Computed values

H diffusion along the Σ3 (112)[1-10] symmetric tilt grain boundary in fcc Rh by r2SCAN (remark: this method missed its lab check) => energy penalty for substitutional occupancy by H relative to its most stable state there 1.34 eV, energy of the H interstitial relative to the lowest-energy H configuration there 0.00 eV